First-principles data

intermetallic Y2RuAl (P4/mmm)
functional: HSE06 hybrid DFT
remark: without LO-TO splitting
maximum zone-center phonon frequency (no LO-TO splitting): 239 cm⁻¹